At the PBEsol+DMFT level, Hf₂NbTe₆ in C2/m shows a theoretical band gap Eg of 0.00 eV.

According to HISS, C₃H₃BrN₂O₃ in P2₁/m has a theoretical band gap Eg of 4.69 eV.